When an In atom (bonded to 5 O; 2.48 Å from the defect) at interstitial H (charge -1; as a hydroxyl; nearest metals In at 2.5 Å, In at 2.5 Å, In at 2.6 Å, In at 2.8 Å and In at 2.8 Å) in amorphous In2O3 is calculated with r2SCAN (remark: such values missed their lab check, which had only other elements; a learned potential made the glass; it may ionize in a larger cell; metals trap two of the electrons, and in HSE06 such forms are almost never as stable as charge +1; includes a lasting rearrangement of the glass), the ¹¹⁵In NMR quadrupolar coupling parameter C_Q is 268 MHz and the electric field gradient asymmetry parameter is 0.80. We ran r2SCAN on an In atom (neighbours O at 2.08, 2.15, 2.19, 2.24 and 2.30 Å; nearest metal Zn at 3.08 Å; 2.65 Å from the defect) at interstitial H (charge +1; as a hydroxyl; nearest metals Zn at 2.4 Å, In at 2.6 Å, In at 2.7 Å, Zn at 2.9 Å and Zn at 3.0 Å) in non-crystalline InGaZnO₄ formed by cooling at 3 kelvin per picosecond (remark: such values missed their lab check, which had only other elements; a learned potential made the glass) and found that its ¹¹⁵In NMR quadrupolar coupling parameter C_Q is 201 MHz and its electric field gradient asymmetry parameter is 0.81. When an In atom (bonded to 5 O; to 4 O without the defect; 3.37 Å from the defect) at interstitial H (charge -1; as a hydroxyl; nearest metals In at 2.4 Å, Zn at 2.5 Å, In at 2.5 Å, In at 2.8 Å and In at 2.9 Å) in amorphous oxide with a metal composition of In:Ga:Zn = 4:1:1 is calculated with LAK on r2SCAN geometries (remark: such values missed their lab check, which had only other elements; a learned potential made the glass; metals trap two of the electrons, and in HSE06 such forms are almost never as stable as charge +1; includes a lasting rearrangement of the glass), the ¹¹⁵In NMR quadrupolar coupling parameter C_Q is 133 MHz. When an In atom (bonded to 5 O; 3.27 Å from the defect) at an O vacancy holding two H (charge +2; as one H on metal and a hydroxyl; the missing O was bonded to 1 In, 2 Ga and 1 Zn; nearest metals Zn at 1.8 Å, In at 2.0 Å, Ga at 2.4 Å, Ga at 2.8 Å and Ga at 3.2 Å) in amorphous oxide with a metal composition of In:Ga:Zn = 1:2:1 is calculated with HSE06 on r2SCAN geometries (remark: such values missed their lab check, which had only other elements; a learned potential made the glass; includes a lasting rearrangement of the glass), the ¹¹⁵In NMR quadrupolar coupling parameter C_Q is 174 MHz. When an In atom (bonded to 5 O; 3.66 Å from the defect) at interstitial H (charge +1; as a hydroxyl; nearest metals Zn at 2.3 Å, Zn at 2.5 Å, In at 2.7 Å, Ga at 2.9 Å and Ga at 3.0 Å) in amorphous oxide with a metal composition of In:Ga:Zn = 2:2:1 is calculated with HSE06 on r2SCAN geometries (remark: such values missed their lab check, which had only other elements; a learned potential made the glass; includes a lasting rearrangement of the glass), the ¹¹⁵In NMR quadrupolar coupling parameter C_Q is 347 MHz. When an In atom (bonded to 6 O; 3.31 Å from the defect) at an O vacancy (charge +2; the missing O was bonded to 4 In; nearest metals In at 2.4 Å, In at 2.4 Å, In at 2.5 Å, In at 2.7 Å and Zn at 3.0 Å) in non-crystalline In-Zn oxide of metal composition In:Zn = 1:2 is calculated with HSE06 on r2SCAN geometries (remark: such values missed their lab check, which had only other elements; a learned potential made the glass; the structure isn't a minimum in HSE06), the ¹¹⁵In NMR quadrupolar coupling parameter C_Q is 168 MHz. We ran r2SCAN on an In atom (bonded to 5 O; 3.26 Å from the defect) at an O vacancy holding two H (charge 0; as two H on metals; the missing O was bonded to 3 In; nearest metals In at 1.9 Å, In at 2.1 Å, In at 2.1 Å, In at 3.7 Å and In at 3.7 Å) in non-crystalline In-Ga oxide of metal composition In:Ga = 3:1 (remark: such values missed their lab check, which had only other elements; a learned potential made the glass) and found that its ¹¹⁵In NMR quadrupolar coupling parameter C_Q is 207 MHz and its electric field gradient asymmetry parameter is 0.72. We ran r2SCAN on an In atom (bonded to 5 O; 2.79 Å from the defect) at interstitial H (charge -1; as a hydroxyl; nearest metals Zn at 2.5 Å, Zn at 2.6 Å, In at 2.6 Å, In at 2.8 Å and Ga at 2.8 Å) in amorphous oxide with a metal composition of In:Ga:Zn = 2:1:1 (remark: such values missed their lab check, which had only other elements; a learned potential made the glass; metals trap two of the electrons, and in HSE06 such forms are almost never as stable as charge +1; includes a lasting rearrangement of the glass) and found that its ¹¹⁵In NMR quadrupolar coupling parameter C_Q is 252 MHz and its electric field gradient asymmetry parameter is 0.70.